Q: What does r2SCAN give for Cr diffusion by exchange with a vacancy in CoSi2 (No. 225) (substitutional on the Co site, paired with V_Co)?
A: The Q_Bader(Cr), lowest-energy state is 0.57 e, the magnetic moment of Cr in the lowest-energy state is 1.64 Bohr magnetons, the relaxation volume in the lowest-energy state is -0.4 Å³, the d_min(Cr-Si) in the lowest-energy configuration is 2.39 angstrom and the d_min(Cr-Co) in the lowest-energy configuration is 2.59 angstrom.

Q: What does r2SCAN give for the Ti-F pair (Ti on Ru's site and F off-centre on a vacant Ru site) in Ru (No. 194) (96-site cell, d_pair = 3.44 Å, site-to-site distance 3.79 Å, 2 host neighbors in common, CN(F–Ru) = 3)?
A: The minimum F-Ru distance is 2.15 angstrom and the displacement of F from the ideal lattice site is 0.72 angstrom.